[HSE06] corundum-type Ti2O3: calculated smallest direct band-gap energy Eg,dir = 1.85 eV, theoretical density = 4.53 g/cc, formation energy with respect to competing phases = 26 meV per atom; vs experiment: density 4486 kg/m³ (corundum, calculated density)
[r2SCANh] LiMnO2 in Pmmn: calculated smallest direct band-gap energy Eg,dir = 2.86 eV, theoretical density = 4.29 g/cc; vs experiment: density 4.2 g/cm³ (orthorhombic)
[HSE06] HfPdO2 in R-3m: calculated smallest direct band-gap energy Eg,dir = 0.46 eV
[HSE06] Mn2Li6ON2S in P4mm: calculated smallest direct band-gap energy Eg,dir = 2.29 eV